Computed values

Q: What does sX-LDA give for SrPdCu2 (space group R-3m)?
A: The calculated band gap is 0.00 eV.

Q: What does LDA give for tetragonal SiTeTi (space group P4/nmm)?
A: The density of states within about 0.4 eV of the Fermi level is 0.347 states/eV per atom.

Q: What does r2SCAN give for trigonal AlAsGa3N3 (space group P3m1)?
A: The lowest optical phonon at the zone centre (negative if imaginary) is 64.17 cm⁻¹.

Q: What does HSE06 give for tetragonal AuIn5S4Se4 (space group P-42m)?
A: The calculated smallest direct gap is 1.090 eV.

Task: estimate the PBEsol result for tetragonal CdAs2 (cadmium diarsenide) (space group I4_122) (uniaxial strain ε = -2.4% along [110]).
Answer: lowest optical phonon at the zone centre (negative if imaginary) 48.38 cm⁻¹, mean lattice thermal conductivity at 300 K 3.035 W/(m K), lattice thermal conductivity across the c axis at 300 K 2.195 W/(m K), lattice thermal conductivity along the c axis at 300 K 4.713 W/(m K) and mean lattice thermal conductivity at 300 K with a single isotope of each element 3.051 W/(m K)

Q: What does HSE06 give for orthorhombic K2LiNaSeTe (space group I2_12_12_1)?
A: The calculated smallest direct gap is 3.079 eV.

Q: What does HISS give for cubic GaHfRhRu (space group F-43m)?
A: The bulk modulus is 231 GPa.

Task: estimate the HSE06 result for monoclinic BiNa2Te4Y (space group P2/m) (-1% (100) biaxial strain).
Answer: calculated smallest direct gap 2.122 eV

Task: estimate the r2SCAN result for tetragonal Ag2AsNi2P (space group P4mm) (fixed Rh2Ni2AsP cell).
Answer: resistivity times mean free path, ρλ (along c) 9.531 10⁻¹⁶ Ω m²

Task: estimate the PBEsol+D3(BJ) result for rhombohedral MgS3Se2Zn4 (space group R3m) (uniaxial strain ε = +3.6% along [1-100]).
Answer: calculated smallest direct gap 1.566 eV

Task: estimate the HISS result for SrAg2GaGe (space group Imm2) (on the lattice of SrZn2GaGe).
Answer: calculated band gap 0.00 eV

Task: estimate the HSE06 result for Bi2InSbSe6 (space group Pm).
Answer: calculated band gap 0.83 eV

Task: estimate the r2SCAN result for Na2SiSeO6 (space group R3) (+2.25% biaxial strain in the (11-20) plane).
Answer: static dielectric constant 8.0

Q: What does AM05 give for orthorhombic IrO4Pd (space group Cmmm) (under biaxial strain of +2.25% in the (001) plane, other dimensions fixed)?
A: The magnetic moment is 0.00 μB per atom.

Q: What does HSE06+D3(BJ) give for 1T-tantalum diselenide (space group P-3m1) (uniaxial strain ε = +1.6% along [11-20]) (remark: without LO-TO splitting)?
A: The highest zone-center phonon is 286 cm⁻¹.

Task: estimate the PBEsol result for tetragonal Cd2SiO4 (cadmium orthosilicate) (space group I-42d) (fixed Zn2SiO4 cell).
Answer: mean distance to the nearest neighbour 1.745 Å and mean distance from the Cd site to its 4 nearest neighbours 2.089 Å